Simulation summary

* Pt3Tl2 (P63/mmc), r2SCAN structure: LAK (ρ₀λ)_a, constant mean free path 64.3 ×10⁻¹⁶ Ω m², product of bulk resistivity and electron mean free path for current along c, with constant mean free path 74.3 ×10⁻¹⁶ Ω m², resistivity scaling figure of merit ρλ (constant-λ approximation, from orientation-averaged σ) 67.3 ×10⁻¹⁶ Ω m²
* iridium acetylacetonate Ir(acac)3 on iridium (111) precovered with silicon at 15.5 atoms/nm², 1.61 nm² cell, acac: acetylacetonate: rev-vdW-DF2 (remark: this method missed its lab check on clean surfaces) surface binding energy of the adsorbate, E_b (negative if bound) -0.70 eV
* Si dangling bond (backed by three Si) with added OH near the interface of HfO2 on Si(001), 0.6 Å inside the Si from interface 1, where its top (001) surface meets HfO₂: HISS (remark: one site in one model; a nearby site is lower; a lower state of another sort isn't counted; the site was built around H, so may be tight; a lower structure may be missing; not checked against measurements) binding energy (positive if bound) relative to a free OH radical (Fermi level at the VBM of Si) 4.20 eV
* a-SiC:H with 42 at.% H (modeled as Si₄₀C₄₄H₆₀), reaction Si-Si + NH3 → Si-NH2 + H-Si of one molecule with one Si-Si bond, for cleavage of one typical 2.31 Å bond between the Si under attack (bound to 1 H, 2 C, 1 Si) and the departing Si (bound to 2 C, 2 Si, at 103°, 113° and 114° to that bond): PBE0-D3(BJ) on r2SCAN+rVV10 geometries (remark: the same calculation in r2SCAN+rVV10 missed its lab check on reaction energies; the glass is a bond-switching model) E(product) − E(empty glass) − E(free molecule) 0.94 eV